Relaxed structures from a DFT study of interstitial H near the interface of ZrO2/SiO2 on Si(001)

They can include metastable forms and reference structures, such as a clean host or a free molecule. Learned potentials proposed many of the starting structures, and made any amorphous part.

A periodic cell (H9O260Si244Zr66, charge +1), relaxed in HSE06:
579
Lattice="10.8885 10.8885 0 -10.8885 10.8885 0 1.0815 -0.3679 38.1182" pbc="T T T"
O -2.566 8.106 0.239
O -8.032 13.606 0.179
O 2.855 13.607 0.177
O -2.567 18.994 0.239
Si -1.425 9.259 0.287
Si -6.855 14.728 0.3
Si 4.033 14.729 0.299
Si -1.425 20.147 0.288
Si 1.597 1.718 0.429
Si 2.006 7.042 0.386
Si -6.783 9.38 0.448
Si 4.105 9.381 0.448
Si 1.596 12.607 0.428
Si 2.006 17.931 0.387
Si -3.685 6.965 0.515
Si -3.686 17.853 0.515
Si -1.71 3.565 0.637
Si -3.381 12.676 0.59
Si 7.507 12.676 0.59
Si -1.71 14.454 0.638
Si 0.245 8.137 1.565
Si -8.061 10.934 1.64
Si 2.826 10.935 1.639
Si 0.245 19.026 1.565
Si 3.026 5.45 1.732
Si -2.409 10.896 1.734
Si 8.479 10.897 1.734
Si -5.216 13.659 1.677
Si 5.671 13.66 1.674
Si 3.026 16.338 1.731
Si -2.58 5.376 1.821
Si -5.254 8.182 1.767
Si 5.634 8.183 1.767
Si -2.58 16.265 1.822
Si 0.102 2.749 1.87
Si 0.102 13.638 1.87
Si -1.103 6.785 3.014
Si -9.362 9.525 3.016
Si 1.526 9.526 3.015
Si -6.619 12.258 2.996
Si 4.269 12.26 2.994
Si -1.103 17.674 3.014
Si 1.558 4.149 3.082
Si -6.551 6.79 3.142
Si 4.337 6.791 3.142
Si -3.857 9.563 3.066
Si 7.031 9.564 3.066
Si 1.558 15.037 3.082
Si -1.107 1.284 3.208
Si -3.969 4.098 3.174
Si -1.107 12.173 3.208
Si -3.967 14.987 3.176
Si -7.98 8.181 4.402
Si -2.486 8.155 4.387
Si 2.908 8.183 4.401
Si -5.262 10.907 4.402
Si 5.626 10.909 4.4
Si -7.964 13.619 4.393
Si 2.926 13.62 4.393
Si -2.485 19.045 4.387
Si -2.545 2.7 4.45
Si 0.21 5.478 4.456
Si -10.636 10.826 4.511
Si 0.253 10.827 4.512
Si -2.542 13.588 4.453
Si 0.211 16.367 4.455
Si -5.25 5.458 4.551
Si -5.25 16.347 4.552
Si -1.165 4.084 5.785
Si 4.245 4.074 5.819
Si -3.836 6.826 5.818
Si 1.563 6.838 5.795
Si -6.608 9.534 5.777
Si -1.156 9.488 5.811
Si 4.28 9.538 5.775
Si -3.911 12.243 5.796
Si 6.978 12.244 5.796
Si -9.289 12.252 5.801
Si 1.603 12.252 5.801
Si -1.159 14.972 5.787
Si 4.248 14.961 5.819
Si -3.836 17.717 5.817
Si 1.564 17.724 5.796
Si -1.156 20.377 5.812
Si 0.2 2.717 7.141
Si -2.531 10.876 7.129
Si 8.359 10.878 7.129
Si 0.211 13.609 7.146
Si -2.502 5.441 7.18
Si 2.903 5.465 7.15
Si -5.233 8.181 7.153
Si 0.201 8.15 7.183
Si 5.657 8.186 7.151
Si -7.945 10.896 7.174
Si 2.948 10.901 7.177
Si -5.259 13.608 7.154
Si 5.635 13.612 7.156
Si -2.5 16.331 7.178
Si 2.907 16.353 7.152
Si 0.203 19.038 7.182
Si -1.181 1.353 8.494
Si -3.893 4.075 8.516
Si 1.539 4.111 8.494
Si -6.598 6.801 8.51
Si 4.287 6.809 8.502
Si -9.324 9.521 8.517
Si -3.867 9.536 8.517
Si 1.566 9.524 8.515
Si 7.022 9.541 8.517
Si -1.174 12.24 8.486
Si -6.585 12.26 8.537
Si 4.312 12.261 8.539
Si -3.897 14.965 8.508
Si 1.558 14.994 8.506
Si -1.152 6.801 8.554
Si -1.15 17.687 8.554
Si 2.919 2.771 9.834
Si 0.164 10.864 9.848
Si 11.047 10.857 9.848
Si -5.242 5.441 9.881
Si 0.197 5.434 9.904
Si 5.639 5.442 9.87
Si -7.942 8.173 9.877
Si -2.532 8.168 9.899
Si 2.946 8.177 9.877
Si 8.363 8.173 9.895
Si -5.209 10.897 9.882
Si 5.694 10.91 9.887
Si -2.547 13.587 9.86
Si 8.343 13.59 9.876
Si 2.956 13.67 9.855
Si 0.211 16.326 9.902
Si 1.545 1.371 11.095
Si 1.57 12.257 11.086
Si -1.212 4.078 11.222
Si 4.265 4.116 11.25
Si -3.905 6.807 11.247
Si 1.57 6.82 11.231
Si 6.974 6.816 11.233
Si -6.541 9.523 11.224
Si 4.356 9.531 11.211
Si -1.202 14.953 11.201
Si 1.583 17.702 11.241
Si -1.189 9.533 11.283
Si 9.698 9.528 11.291
Si -3.87 12.239 11.287
Si 7.022 12.241 11.312
Si 4.318 14.988 11.294
Si -7.94 10.959 12.418
Si 2.977 10.972 12.424
Si 0.197 13.553 12.444
Si 0.162 2.647 12.46
Si -2.558 5.455 12.604
Si 2.94 5.514 12.626
Si 0.208 8.166 12.604
Si -5.298 13.581 12.607
Si -2.52 16.363 12.572
Si 2.974 16.409 12.627
Si 0.216 19.051 12.604
Si -5.212 8.171 12.661
Si 5.68 8.184 12.657
Si -2.597 10.825 12.713
Si 8.328 10.846 12.723
Si 5.678 13.618 12.687
Si 1.517 4.039 13.734
Si 1.552 14.929 13.733
Si -9.232 9.597 13.775
Si 1.687 9.583 13.752
Si -1.036 12.122 13.881
Si -4.103 15.164 13.858
Si -1.165 6.81 13.96
Si -6.642 12.189 13.954
Si 4.281 12.201 13.957
Si 9.777 12.206 13.96
Si -1.159 17.698 13.976
Si -6.636 6.918 14.088
Si 4.212 6.955 14.058
Si 7.009 15.005 14.064
Si -3.894 9.462 14.192
Si 7.005 9.475 14.18
H -3.284 14.21 14.812
Si 2.606 2.521 15.099
Si 0.038 5.176 15.099
Si 2.629 13.404 15.107
Si 0.076 16.07 15.093
Si 0.551 0.18 15.195
Si -2.169 2.958 15.232
Si -7.618 8.775 15.249
Si 0.607 11.033 15.184
Si 3.28 8.795 15.257
Si -5.799 10.4 15.255
Si 5.104 10.407 15.263
Si -5.037 5.76 15.361
Si 5.781 5.838 15.361
Si -1.865 13.618 15.394
Si -2.641 7.833 15.511
Si 8.236 7.843 15.509
O 1.55 1.395 15.623
O 1.544 12.291 15.618
O -1.053 4.079 15.692
O -1.014 14.943 15.706
O 7.057 6.75 15.783
O -3.827 6.761 15.799
H 0.827 5.797 16.184
H 0.842 16.682 16.196
O 3.043 3.318 16.442
O 3.032 14.212 16.453
O 0.335 10.241 16.587
O 8.183 13.082 16.57
O 0.32 21.142 16.598
O 2.505 8.663 16.722
H -5.52 10.844 16.651
H 5.384 10.833 16.663
O -2.541 12.957 16.686
O 2.494 19.552 16.717
O 5.106 5.415 16.768
O 5.126 16.291 16.772
O -1.968 8.086 16.992
O -1.987 18.971 16.994
Si 1.3 9.365 17.58
Si 1.294 20.263 17.575
O -4.337 14.453 17.791
O 6.511 14.465 17.947
Si 2.603 3.371 18
O -0.829 5.926 18.045
Si 2.597 14.276 18.011
O -0.829 16.827 18.045
O 1.103 4.013 18.142
Si -2.982 13.627 18.118
Si 7.887 13.621 18.07
O 1.086 14.902 18.144
Si -5.529 15.503 18.146
Si -1.089 7.512 18.247
Si 5.334 15.543 18.183
Si -1.096 18.413 18.248
O 0.338 19.152 18.25
O 0.347 8.255 18.255
O -1.63 3.486 18.532
O -8.24 12.778 18.608
O 2.65 12.793 18.617
O -1.635 14.412 18.57
O 3.888 4.144 18.655
Si -0.362 4.512 18.707
O -8.915 10.262 18.737
O 1.973 10.272 18.731
O 3.849 15.082 18.672
Si -0.353 15.431 18.734
O 7.476 12.426 19.049
O -3.468 12.5 19.13
O 5.997 5.497 19.336
O -4.951 5.582 19.361
Si -8.826 11.645 19.584
Si 2.065 11.652 19.584
O -1.858 7.765 19.675
O -1.862 18.661 19.677
O 0.562 1.247 19.969
O 0.565 12.143 19.97
O -4.248 10.139 20.064
O 6.644 10.12 20.054
O -0.163 4.75 20.279
Si 7.531 11.465 20.336
O -0.146 15.672 20.299
Si -3.361 11.475 20.369
O -1.767 11.174 20.502
O 9.119 11.155 20.531
Si -4.511 5.219 20.882
O -7.945 11.485 20.921
O 2.944 11.483 20.919
Si -4.499 16.082 20.883
Si -0.5 1.033 21.144
Si -0.5 11.926 21.143
O -3.064 4.571 21.15
O -3.056 15.436 21.171
Si -1.684 8.012 21.278
Si -1.686 18.902 21.281
Zr -4.914 8.84 21.389
Zr 5.975 8.833 21.381
O -5.602 15.062 21.52
O 5.288 15.072 21.521
O -4.527 6.687 21.582
O 6.364 6.674 21.553
O -0.506 8.964 21.647
O 7.068 12.122 21.728
O -0.508 19.85 21.658
O 3.26 5.775 21.762
O -3.794 12.111 21.774
O 3.257 16.666 21.769
Zr -1.169 4.48 21.898
Zr -1.161 15.371 21.915
O -0.856 2.423 21.959
O 4.135 8.248 21.952
O -6.752 8.251 21.962
O -0.854 13.316 21.96
O -1.565 6.609 22.133
O -3.029 8.599 22.079
O 7.855 8.592 22.083
O -1.569 17.496 22.129
O 2.866 3.165 22.246
O 2.867 14.055 22.246
Si 3.901 4.386 22.288
O 1.549 7.694 22.255
Si 3.901 15.277 22.29
O 1.55 18.586 22.262
O 0.149 0.29 22.431
O 0.138 11.178 22.43
Si 3.02 7.2 22.472
Si 3.02 18.091 22.478
O -5.514 10.304 22.685
O 5.373 10.304 22.671
Zr -7.736 11.935 22.846
Zr 3.152 11.936 22.844
O 0.397 4.811 23.237
Zr 0.69 9.235 23.211
O 0.402 15.705 23.246
Zr 0.691 20.127 23.218
Zr -3.307 6.658 23.412
O -8.304 9.976 23.377
O 2.582 9.975 23.369
Zr -3.307 17.548 23.408
Zr 6.584 11.766 23.628
Zr -4.305 11.758 23.661
O -6.002 12.845 23.698
O 4.887 12.846 23.687
O 1.607 1.828 23.819
O 1.605 12.717 23.815
O 3.859 4.614 23.939
O -4.416 5.045 23.942
O 3.861 15.501 23.941
O -4.415 15.935 23.94
O -2.031 4.894 24.02
O -2.028 15.783 24.02
Zr -0.453 1.555 24.061
O 3.35 7.228 24.137
O -5.003 7.64 24.142
O 5.884 7.64 24.128
Zr -0.453 12.442 24.067
O -2.47 12.908 24.12
O 8.416 12.906 24.102
O 3.35 18.116 24.144
Zr 4.432 9.226 24.241
Zr 1.856 3.842 24.257
Zr -6.457 9.223 24.251
Zr 1.859 14.729 24.263
Zr -0.464 6.041 24.834
O 0.575 7.848 24.777
Zr -0.462 16.931 24.841
O 0.574 18.737 24.785
O -2.163 7.463 24.878
O -0.245 10.634 24.856
O 10.643 10.636 24.855
O -2.166 18.348 24.877
O -4.656 10.169 25.013
O 6.233 10.175 24.994
Zr 5.036 5.954 25.102
Zr -3.375 14.532 25.148
Zr 7.514 14.53 25.146
Zr 5.037 16.841 25.106
O -7.172 11.215 25.201
O 3.714 11.216 25.191
O 0.119 3.086 25.359
O 0.122 13.973 25.362
O 1.38 5.496 25.558
O 6.583 12.59 25.636
O 1.381 16.383 25.567
O -4.307 12.59 25.651
Zr -6.349 13.1 25.846
Zr 4.543 13.096 25.838
O 2.716 3.033 25.997
O 2.719 13.918 25.998
Zr 2.141 7.325 26.139
O 3.711 8.775 26.142
O -5.295 14.922 26.051
O 5.594 14.919 26.054
Zr 2.142 18.213 26.145
O -7.177 8.774 26.152
O -4.184 6.285 26.454
O 6.701 6.29 26.452
O 3.756 6.042 26.635
O -2.284 9.781 26.642
O 8.606 9.778 26.636
O 3.758 16.929 26.64
O -1.102 6.016 26.71
O -1.106 16.905 26.714
Zr -2.582 7.597 26.893
Zr 8.304 7.598 26.892
Zr -0.365 10.435 26.924
Zr 10.524 10.435 26.923
Zr -4.08 10.661 26.895
Zr 6.811 10.665 26.877
O 1.477 0.796 27.006
O -2.893 3.763 27.043
O 1.287 9.139 27.012
Zr -7.859 10.476 27.047
Zr 3.031 10.475 27.041
O 1.477 11.684 27.005
O -2.894 14.655 27.045
O 1.286 20.029 27.016
O -0.95 1.476 27.169
O -0.949 12.365 27.173
Zr 0.942 2.739 27.266
Zr 0.943 13.627 27.269
O -6.171 11.786 27.476
O 4.72 11.783 27.467
O -4.385 8.835 27.709
O 6.499 8.843 27.702
Zr -4.381 4.922 28.022
Zr -4.383 15.815 28.022
O -0.905 7.955 28.141
O -0.906 18.843 28.142
O 1.897 6.879 28.191
O 1.901 17.77 28.196
O -0.492 3.938 28.333
O -3.617 12.038 28.322
O 7.27 12.038 28.312
O -0.491 14.829 28.335
O 2.259 3.768 28.454
Zr -1.992 13.393 28.55
Zr 8.896 13.39 28.548
O 2.26 14.658 28.455
Zr 3.361 5.479 28.638
O -5.966 14.56 28.588
O 4.923 14.559 28.59
Zr 3.364 16.366 28.641
O -2.854 6.194 28.676
O -2.858 17.087 28.677
Zr -0.923 5.887 28.886
Zr -0.926 16.777 28.889
O -5.676 6.396 28.99
O 5.209 6.4 28.987
O -8.09 9.695 29.026
O 2.802 9.692 29.02
O -0.26 10.347 29.021
O 10.627 10.348 29.02
Zr 0.839 8.53 29.131
Zr 0.837 19.419 29.133
Zr -5.278 12.78 29.358
Zr 5.611 12.776 29.356
O 0.892 1.89 29.531
Zr 5.787 8.335 29.547
O 0.893 12.779 29.53
Zr -5.099 8.329 29.553
O -3.584 14.362 29.565
O 7.306 14.358 29.564
O -5.474 10.496 29.808
O 5.413 10.5 29.81
O -7.154 12.407 30.043
O 3.733 12.406 30.038
O 0.165 6.97 30.264
O 0.163 17.857 30.265
Zr 2.346 2.97 30.363
O -1.642 12.755 30.439
O 9.245 12.753 30.438
Zr 2.347 13.859 30.363
O 2.877 5.111 30.52
O 2.877 15.999 30.522
O -3.494 8.226 30.558
O 7.391 8.23 30.555
Zr -7.268 10.368 30.68
Zr 3.616 10.368 30.678
Zr 0.001 11.383 30.754
Zr 10.889 11.382 30.755
O -1.33 4.642 30.937
O -1.331 15.532 30.937
O 0.93 9.377 31.045
O 0.923 20.265 31.047
O -6.443 8.493 31.076
O 4.445 8.495 31.073
O -5.032 13.39 31.422
O 5.856 13.389 31.421
Zr -2.962 14.144 31.575
Zr 7.926 14.144 31.573
O 1.952 0.878 31.777
O 1.953 11.768 31.776
O 1.073 3.697 31.854
O 1.072 14.585 31.854
Si -3.169 8.427 32.126
Si 7.717 8.429 32.123
O 3.53 3.408 32.226
Si -0.294 4.508 32.157
O 3.529 14.295 32.226
Si -0.295 15.396 32.156
O -3.804 4.944 32.272
Zr 0.282 7.9 32.327
O -3.804 15.833 32.273
Zr 0.28 18.788 32.328
O 2.431 7.227 32.436
O -1.704 7.879 32.386
O 2.43 18.115 32.438
O -1.707 18.768 32.383
O -3.424 9.971 32.505
O 7.463 9.973 32.503
O -1.005 10.985 32.457
O 9.883 10.986 32.458
Zr 2.532 5.198 32.64
Zr 2.532 16.085 32.641
Si -6.052 13.497 32.69
Si 4.837 13.497 32.689
O 0.357 5.839 32.782
O -3.054 12.614 32.816
O 7.833 12.615 32.817
O 0.356 16.726 32.783
O 6.531 7.603 32.95
O -7.683 9.857 32.875
O 3.205 9.857 32.874
O -4.356 7.602 32.952
Si -2.471 11.147 33.111
Si 8.416 11.149 33.111
O -6.635 12.023 33.064
O 4.254 12.023 33.064
O 4.755 5.965 33.159
Zr -6.81 7.977 33.159
Zr 4.079 7.978 33.157
Si -8.144 11.382 33.162
Si 2.745 11.382 33.161
O 4.756 16.854 33.16
O -1.085 3.611 33.288
Si -4.489 5.956 33.292
Si 6.399 5.957 33.292
O -1.086 14.499 33.287
O -5.454 14.198 34.037
O 5.435 14.198 34.036
O 0.304 8.72 34.134
O 0.301 19.609 34.135
O 1.927 0.795 34.487
O 1.926 11.684 34.486
O 2.436 5.23 34.599
O 2.435 16.117 34.6
O -3.681 5.844 34.704
O -2.615 10.967 34.733
O 8.272 10.968 34.733
O -3.683 16.735 34.704
Si -0.882 3.445 34.938
Si -0.883 14.334 34.938
O 3.421 7.633 35.01
O 3.42 18.521 35.012
O 0.638 2.887 35.298
O 0.637 13.776 35.298
O 3.496 2.526 35.533
O -1.244 4.909 35.508
O -1.62 7.462 35.451
O -2.073 13.396 35.458
O 3.496 13.415 35.532
O 8.816 13.396 35.458
O -1.246 15.798 35.506
O -1.622 18.351 35.452
Si 1.967 1.945 35.637
Si 2.449 6.471 35.631
Si -0.131 8.14 35.566
Si 1.966 12.834 35.636
Si -5.769 13.675 35.563
Si 5.119 13.676 35.562
Si 2.447 17.359 35.632
Si -0.132 19.028 35.567
Si -2.393 6.058 35.678
O -4.671 12.463 35.706
O 6.217 12.465 35.707
Si -2.395 16.947 35.678
Si -3.06 12.138 35.751
Si 7.828 12.139 35.751
O 0.947 6.996 35.932
O 0.945 17.884 35.932
O -0.085 9.215 36.814
O -5.45 14.67 36.82
O 5.437 14.672 36.818
O -0.086 20.103 36.815
O 1.884 1.24 37.096
O 2.876 5.899 37.093
O 1.883 12.129 37.094
O 2.874 16.787 37.094
O -3.024 5.999 37.174
O -3.025 16.887 37.175
O -2.731 11.68 37.256
O 8.158 11.679 37.255
H -0.147 3.625 37.429
H -5.051 9.585 37.358
H 5.835 9.587 37.358
H -0.148 14.514 37.429
O -6.787 7.883 38.095
O 4.101 7.884 38.095
